{"formula": "PtPd3Ti4", "sg": "Fmm2", "xc": "mBEEF", "DOS near EF (about ±0.4 eV) [states/eV per atom]": 0.992}
{"formula": "Ni4Pt3Co2Fe3", "sg": "Pm", "xc": "LDA", "DOS near EF (about ±0.4 eV) [states/eV per atom]": 0.932, "spin polarization P close to the Fermi level [%]": -42.44, "largest local spin magnetic moment μ_spin [μB]": 2.880}
{"formula": "Pt2Si", "sg": "P31m", "case": "niobium dopant on a platinum site (4-fold site), 1 in 18", "xc": "BLYP", "DOS near EF (about ±0.4 eV) [states/eV per atom]": 0.326}
{"formula": "Al2PdPt8", "sg": "P-1", "xc": "HSE06", "DOS near EF (about ±0.4 eV) [states/eV per atom]": 0.503}
{"formula": "In4Sb3Se", "sg": "I-42m", "case": "neutral indium antisite on the selenium site, 32-atom cell", "xc": "rMS-RPBEl", "DOS near EF (about ±0.4 eV) [states/eV per atom]": 0.178}
{"formula": "Mn2ZnAl", "sg": "P4/mmm", "xc": "LDA", "DOS near EF (about ±0.4 eV) [states/eV per atom]": 0.749, "spin polarization P close to the Fermi level [%]": -26.05, "largest local spin magnetic moment μ_spin [μB]": 2.539}
{"formula": "TaMoSSe3", "sg": "P3m1", "xc": "HSE06+D3(BJ)", "DOS near EF (about ±0.4 eV) [states/eV per atom]": 0.286}
{"formula": "Co7Mn", "sg": "Fm-3m", "xc": "r2SCAN", "DOS near EF (about ±0.4 eV) [states/eV per atom]": 0.691, "spin polarization P close to the Fermi level [%]": -56.23, "largest local spin magnetic moment μ_spin [μB]": 3.380}